Calculated properties

compound; space group; theory; elongation of the equilibrium shape; flatness of the equilibrium shape; share of the equilibrium shape on its main form of face [%]; mean surface energy of the equilibrium shape [J/m²]; formation energy of a 5 nm particle [eV per atom]; sphericity of the equilibrium shape
Gd2O2Sb; I4/mmm; DFT (r2SCAN); 1.13; 1; 57; 0.796; -2.761; 0.90
MgO4Te; P21/c; DFT (r2SCAN); 1.5; 1.036; 41; 1.28; -1.656; 0.90